RPBE//rev-vdW-DF2 predicts that SiHCH2CHCH2(ads) on IrSi(011) (b < a < c setting) with outermost Si layer (remark: the same calculation in rev-vdW-DF2 missed its lab check) has an energy of formation from CH4(g), SiH4(g) and H2(g) of 2.32 eV.
r²SCAN-D4//ωB97X-D3(BJ) gives the gas-phase dissociative ionization e⁻ + Ru(allyl)I → RuI + allyl⁺ + 2 e⁻ (remark: not checked against measurements) a thermochemical threshold Eth(0 K) of 11.51 eV.
PBEsol + Boltzmann transport with a constant mean free path gives Zr5CuSn3 (P6_3/mcm, No. 193) (r2SCAN lattice parameters and atomic positions) (remark: the same calculation in r2SCAN missed its lab check; may not be converged; so anisotropic that a polycrystal's value can lie far from the mean) an apparent carrier concentration from the magnitude of the mean Hall coefficient at 295 K of 7.32 ×10²² cm⁻³ and a carrier Hall mobility normalised to a mean free path of 1 nm at 295 K of 0.422 cm²/(V s).
r²SCAN+rVV10 predicts that polar orthorhombic (Pca21) Hf0.5Zr0.5O2 with In on 12.5% of the cation sites and Ta on 12.5% of the cation sites (stress-free, one quasi-random Hf12Zr12In4Ta4O64 cell, uniform polarization reversal with the polar and spacer layers swapping roles) (remark: not checked against measurements) has a switching barrier Eb of 61.1 meV per formula unit, a total energy change on polarization reversal with the dopant configuration frozen of -1.5 meV per formula unit and a ½ΔP on switching, c-axis component of 53.5 μC/cm2.
RPBE//rev-vdW-DF2 predicts that the elementary step CH3N(CH2)CH3* + * → CH3N(CH)CH3* + H* on Ru(0001) (remark: not checked against measurements) has a reaction energy relative to isolated adsorbed species, without coadsorbate interactions of -0.22 eV.
CCSD(T)//ωB97X-D3(BJ) predicts that gaseous GeH2FCl (name: chlorofluorogermane) (remark: not checked against measurements) has an adiabatic ionisation potential (AIP) of 11.52 eV, an electron affinity (adiabatic) of 0.51 eV and a vertical photodetachment energy of the anion of 2.82 eV.
HSE06 ΔSCF on r²SCAN+rVV10 geometries predicts that a C atom (in C4H12NSi; bonded to 3 H and N; one of 2 alike) of reacted SiMe2(NMe2)2 (split into C4H12NSi (on Al and O) and C2H6N (on Al)) on clean α-Al2O3(0001) slab (coverage = 0.73/nm2) (remark: its lab check passed, but had no case like this; other products may be lower) has an EB(C 1s) (adsorbate-free surface E_vac = 0, calibrated to one experimental line) of 290.94 eV.
r²SCAN-D4//ωB97X-D3(BJ) gives the reaction P(SH)3(g) + e⁻ → P(SH)2(g) + SH⁺(g) + 2e⁻ (remark: not checked against measurements) a thermochemical threshold Eth(0 K) of 12.84 eV.